Calculated properties

crystal  symmetry  theory  remark  energy of mixing from Nb4N3 and Ta4N3 in the I4/mmm structure [meV/atom]
Ta₃Nb₅N₆  Amm2  TM  doubtful: it includes the strain energy of another functional's geometry  0.772